DFT results

Crystal & Case & Theory & Remark & Result \\
\hline
Chevrel phase LuMo$_6$S$_8$ & - & r²SCAN & - & lattice constant a (hexagonal axes) 9.125 Å; lattice constant c (hexagonal axes) 11.225 Å \\
hexagonal GaN & Mo atom occupying a Ga lattice site, spin magnetic moments of 0 and 1 μB in charge states +3 and +2, respectively & HSE06 & - & mass-weighted displacement ΔQ between the charge states (+3/+2) 1.24 amu^½ Å; largest displacement of an atom between the charge states (+3/+2) 0.07 Å \\
gas-phase ion-pair formation e⁻ + CH2FCH=CH2 → CH2FCHCH⁺ (rearranged) + H⁻ + e⁻ & parent molecule: 3-fluoropropene & B2GP-PLYP-D3(BJ)//ωB97X-D3(BJ) & not checked against measurements & thermochemical threshold energy at 0 K 12.13 eV \\
splitting of chemisorbed MoCl$_5$ into adsorbed MoCl$_4$ and a chlorine adatom on Si-terminated MoSi$_2$(112) with the tetragonal structure & - & RPBE//rev-vdW-DF2 & this method puts whole depositions too far uphill & reaction energy (each species adsorbed separately) -0.71 eV \\